DFT results

HfO2(-111) (monoclinic, hydroxylated, 2.3 terminal OH nm⁻² + 2.3 bridging OH nm⁻²), surface Hf atom (bonded to 6 O, and to Cl of the adsorbate; 1.5 Å below the adsorbate-free surface's top heavy atom; one of 2 alike) beside reacted Si(nPr)Cl3 (split into C3H7Cl2Si (on Hf and O) and Cl (on Hf)), surface coverage 0.76 nm⁻² | PBEsol ΔSCF on r2SCAN+rVV10 geometries (remark: its lab check passed, but had no case like this; other products may be lower; less sure for a transition metal in a compound) | core-level Hf 4f7/2 binding-energy shift (relative to the substrate's own line) 0.08 eV